Simulation summary

Compound, Case, Functional, "Change in the cell's outward dipole (after the step, with any gaseous product gone, from the surface before the step) [e Å]"
(110)-oriented silicon in which every top surface atom carries one H atom, "etch step (*Si)(*SiH)2SiH + Cl2(g) → (*Si)(*SiH)2SiCl + HCl(g) (Cl2 replacing H), 1.25 nm² cell", r²SCAN+rVV10, -0.11